rev-vdW-DF2 run on BaAu4As2, (100) film, about 12 Å thick (on the ordered crystal's own axes), with Hg for the outermost Au finished: work function φ = 4.46 eV
r2SCAN run on ordered Ni3In0.5Ga0.5 (space group P4/mmm) finished: density of states within about 0.4 eV of the Fermi energy = 0.700 states/eV per atom, spin polarisation of the electronic states near the Fermi level = -50.55 %, largest local magnetic moment (spin contribution) = 0.463 μ_B
rVV10 run on cesium barium cadmium oxide Cs2BaCd2O4 (space group C2/m) finished: theoretical E_gap = 1.34 eV
r2SCAN run on Pd4Ag5 intermetallic (space group I4/mmm), Mg at the Ag position (MgAg) (next to 6 Ag and 6 Pd), 1-in-15 replacement finished: lattice constant a = 8.509 Å, unit cell dimension c = 4.007 Å, average distance from the dopant site to its 12 nearest neighbors = 2.830 Å, relative change in mean atomic volume = -0.134 %
PBEsol run on triclinic BiTaO4, Cr at the Bi position (CrBi) (site 1 of 2), 1-in-4 replacement finished: total magnetic moment per cell = 3 μ_B
BEEF-vdW run on Ti4CrCN4 (space group C2/m), neutral N vacancy (VN) (next to 1 Cr and 5 Ti), 30-atom host supercell, chemical potentials taken from the elemental phases (remark: not the ground state; doubtful: it includes the strain energy of another functional's geometry) finished: ΔEf = 2.03 eV
MACE-MPA-0 (machine-learned potential) run on FePd6In intermetallic (space group P4/mmm), Tl at the In position (TlIn), 1-in-4 replacement finished: ΔE_sub = 1.01 eV
r2SCAN run on manganese rhodium phosphide MnRhP (space group Pnma), (010) face, 7.2 Å slab finished: density of states within about 0.2 eV of the Fermi energy = 0.598 states/eV per atom, spin polarisation of the electronic states near the Fermi level = 3.63 %, largest local magnetic moment (spin contribution) = 3.989 μ_B